With r²SCAN, we obtain for AlZnAg4 (space group Cmmm) a R(450 nm) of 54 %, a R(550 nm) of 63 %, a R(633 nm) of 82 % and a R(650 nm) of 84 %. With r2SCAN+rVV10, we obtain for MgSc5Sb6 (space group C2/m) a density of states at the Fermi energy of 0.21 per eV per atom. Calculations on Mg2PtSi (space group P63/mmc) with r²SCAN yield a Pt 5d PDOS at EF (states/eV/Pt atom) of 0.13 and a Si 3p PDOS at EF (states/eV/Si atom) of 0.36. Calculations on CoPt4Cu (space group P4/mmm) with r²SCAN yield a logarithmic volume derivative of the magnetic moment of 0.26 and a K of 238 GPa. With r²SCAN, we obtain for InZr4C2Se (space group P-6m2) a ρλ figure of merit along the worst transport axis of 73.0 ×10⁻¹⁶ Ω m². With r2SCAN+rVV10, we obtain for Na2Ni(NH3)2(NH2)4 (space group I4/m) an electron effective mass in the ab plane of 0.53 m_0 and an electron effective mass along [001] of 0.58 m_0. With r²SCAN, we obtain for Co2BaSi2 (space group I4/mmm) an imaginary part of the interband dielectric function at 0.5 eV of 31, an imaginary part of the interband dielectric function at 0.75 eV of 26, an imaginary part of the interband dielectric function at 1 eV of 22, an imaginary part of the interband dielectric function at 1.25 eV of 26, an imaginary part of the interband dielectric function at 1.5 eV of 20 and an imaginary part of the interband dielectric function at 2 eV of 10. With r²SCAN, we obtain for ScAgSrF6 (space group P-31c) a B/G ratio of 3.31, a P-wave velocity VP of 4.46 km/s, a speed of sound (transverse waves) of 2.07 km/s, a mean sound speed of 2.33 km/s, a Debye temperature of 273 K and a minimum lattice thermal conductivity of 0.74 W/(m·K). With r2SCAN+U shifted to the HSE06 gap, we obtain for Fr2LiMoF6 (space group Fm-3m) a n(0) of 1.65, a high-frequency relative permittivity of 2.73, a refractive index at 589 nm of 1.67, a reciprocal dispersive power of 63, an absorption threshold for vertical transitions at α = 1 μm⁻¹ of 7.43 eV and a calculated optical absorption onset relative to Eg of 2.92 eV. Calculations on Zr2TaB6 (space group P6/mmm) with r²SCAN yield an average interband ε₂ between 800 and 2500 nm of 21. With r2SCAN+U, we obtain for Mn2SiF8 (space group C2/m) a linear pressure coefficient of Eg of 30.5 meV/GPa, a calculated derivative of the band gap with respect to ln V of -2.77 eV, a calculated logarithmic volume derivative of the minimum direct bandgap of -2.75 eV, a logarithmic volume derivative of the magnetic moment of 0.03 and a K of 90.8 GPa. With r²SCAN, we obtain for SrCaCuP2O8 (space group P-1) a hole effective mass at 2° from the a axis of 21 m_0. Calculations on ZnSr2SbN (space group P21/m) with r2SCAN+rVV10 yield a B/G ratio of 1.55, a P-wave velocity VP of 4.36 km/s, a speed of sound (transverse waves) of 2.57 km/s, a mean sound speed of 2.84 km/s, a Debye temperature of 291 K and a minimum lattice thermal conductivity of 0.62 W/(m·K). With r²SCAN, we obtain for In2Pd2Ba (space group P4/nmm) an In 5p orbital occupancy per atom of 2.1 and a DOS-weighted average of E − EF over occupied In 5p states of -2.35 eV. Calculations on Fr2Na3Br5 (space group C2/m) with r2SCAN+rVV10 yield an E above hull of 46 meV/atom, a density of 4.33 g/cm3 and a spin-orbit-corrected formation energy per atom of -1.830 eV/atom. Calculations on C36 Cr2Ti (space group P63/mmc) with r²SCAN yield a ⟨V_Bader⟩(Ti) of 10.4 Å³ and a ⟨V_Bader⟩(Cr) of 14.6 Å³.